First-principles data

At the r²SCAN+rVV10 level, orthorhombic Sn(SCN)F in Pnma shows a dν/dP of the highest-wavenumber mode of 6.5 cm-1/GPa, a Grueneisen coefficient of the highest-lying vibrational mode of 0.05, a minimum mode Grüneisen parameter for frequencies at or above 50 cm-1 of -0.3 and a modulus of volume elasticity of 16 GPa.
According to r²SCAN with spin–orbit coupling, holes in CaScO(AsO4) in C2/c has a Seebeck coefficient α for a doping density of 1e+18/cm³ at 600 K of 765 μV K⁻¹, a Seebeck coefficient α for a doping density of 1e+19/cm³ at 600 K of 566 μV K⁻¹, a Seebeck coefficient α for a doping density of 1e+20/cm³ at 600 K of 368 μV K⁻¹ and a Seebeck coefficient α for a doping density of 1e+21/cm³ at 600 K of 168 μV K⁻¹.